DFT results

According to r2SCAN shifted to the HSE06 gap, CsLa3F10 (Fm-3m, cubic) has a refractive index at long wavelengths of 1.54, an electronic permittivity of 2.38, a refractive index at 589 nm of 1.55, a Abbe number of 90, an onset of direct absorption at 1 per μm of 9.11 eV and a computed onset above band gap of 0.22 eV.

According to r2SCAN+rVV10 shifted to the HSE06 gap, RbAlCl4 (Pnma, orthorhombic) has a refractive index at long wavelengths of 1.61, an electronic permittivity of 2.58, a refractive index at 589 nm of 1.62, a birefringence at long wavelengths of 0.008, a birefringence at 589 nm of 0.008 and a Abbe number of 53.

At the r2SCAN shifted to the HSE06 gap level, NaPb2NpO6 (P2_1/c, monoclinic) shows a refractive index at long wavelengths of 2.24, an electronic permittivity of 5.02, a refractive index at 589 nm of 2.37, a birefringence at long wavelengths of 0.137, a birefringence at 589 nm of 0.153 and an onset of direct absorption at 1 per μm of 2.51 eV.

At the r2SCAN shifted to the HSE06 gap level, Ag2Rh2TiS6 (C2/m, monoclinic) shows a refractive index at long wavelengths of 3.51, an electronic permittivity of 12.3, a refractive index at 589 nm of 4.38, a birefringence at long wavelengths of 0.467, a birefringence at 589 nm of 1.102 and an onset of direct absorption at 1 per μm of 1.68 eV.

At the r2SCAN+rVV10 shifted to the HSE06 gap level, LiMnP2S6 (C2, monoclinic) shows a refractive index at long wavelengths of 2.76, an electronic permittivity of 7.64, a refractive index at 589 nm of 3.00, a birefringence at long wavelengths of 0.506, a birefringence at 589 nm of 0.831 and an onset of direct absorption at 1 per μm of 1.03 eV.

At the r2SCAN+rVV10 shifted to the HSE06 gap level, Na2NpO2Br4 (C2/m) shows a refractive index at long wavelengths of 1.86, an electronic permittivity of 3.45, a refractive index at 589 nm of 1.93, a birefringence at long wavelengths of 0.129, a birefringence at 589 nm of 0.204 and an onset of direct absorption at 1 per μm of 2.96 eV.

According to r2SCAN+rVV10 shifted to the HSE06 gap, BaAg2SiTe2S2 (C2) has a refractive index at long wavelengths of 2.66, an electronic permittivity of 7.07, a refractive index at 589 nm of 2.93, a birefringence at long wavelengths of 0.154, a birefringence at 589 nm of 0.236 and an onset of direct absorption at 1 per μm of 2.39 eV.

At the r2SCAN shifted to the HSE06 gap level, Li7Sr2CuN4 (Imm2) shows a refractive index at long wavelengths of 2.39, an electronic permittivity of 5.70, a refractive index at 589 nm of 2.56, a birefringence at long wavelengths of 0.307, a birefringence at 589 nm of 0.150 and an onset of direct absorption at 1 per μm of 1.58 eV.

According to r2SCAN+rVV10 shifted to the HSE06 gap, K2CeErSe4 (P2/m) has a refractive index at long wavelengths of 2.10, an electronic permittivity of 4.40, a refractive index at 589 nm of 2.17, a birefringence at long wavelengths of 0.105, a birefringence at 589 nm of 0.125 and a Abbe number of 21.

According to r2SCAN shifted to the HSE06 gap with spin–orbit coupling, TlHgIrCl6 (P312, trigonal) has a refractive index at long wavelengths of 2.04, an electronic permittivity of 4.18, a refractive index at 589 nm of 2.14, a birefringence at long wavelengths of 0.068, a birefringence at 589 nm of 0.094 and an onset of direct absorption at 1 per μm of 2.99 eV.

According to r2SCAN shifted to the HSE06 gap, LaY7O12 (C2/c, monoclinic) has a refractive index at long wavelengths of 1.90, an electronic permittivity of 3.61, a refractive index at 589 nm of 1.93, a birefringence at long wavelengths of 0.001, a birefringence at 589 nm of 0.001 and a Abbe number of 43.

According to r2SCAN shifted to the HSE06 gap, KPuO2 (P63/mmc) has a refractive index at long wavelengths of 2.20, an electronic permittivity of 4.83, a refractive index at 589 nm of 2.78, a birefringence at long wavelengths of 0.391, a birefringence at 589 nm of 1.439 and an onset of direct absorption at 1 per μm of 1.63 eV.

According to r2SCAN+rVV10 shifted to the HSE06 gap, CaIn2Te4 (Cccm, orthorhombic) has a refractive index at long wavelengths of 2.99, an electronic permittivity of 8.94, a refractive index at 589 nm of 3.65, a birefringence at long wavelengths of 0.381, a birefringence at 589 nm of 0.580 and an onset of direct absorption at 1 per μm of 2.15 eV.

At the r2SCAN+U shifted to the HSE06 gap level, In2VF6 (P2_1/c, monoclinic) shows a refractive index at long wavelengths of 2.49, an electronic permittivity of 6.22, a refractive index at 589 nm of 1.58, a birefringence at long wavelengths of 1.601, a birefringence at 589 nm of 1.069 and an onset of direct absorption at 1 per μm of 1.03 eV.

According to r2SCAN shifted to the HSE06 gap, Cs2Sn(IO3)6 (R-3, rhombohedral) has a refractive index at long wavelengths of 1.94, an electronic permittivity of 3.76, a refractive index at 589 nm of 1.99, a birefringence at long wavelengths of 0.093, a birefringence at 589 nm of 0.100 and a Abbe number of 25.

At the r2SCAN shifted to the HSE06 gap with spin–orbit coupling level, Sr2Bi2O2Se3 (C2/m, monoclinic) shows a refractive index at long wavelengths of 3.14, an electronic permittivity of 9.89, a refractive index at 589 nm of 3.92, a birefringence at long wavelengths of 1.158, a birefringence at 589 nm of 1.927 and an onset of direct absorption at 1 per μm of 1.28 eV.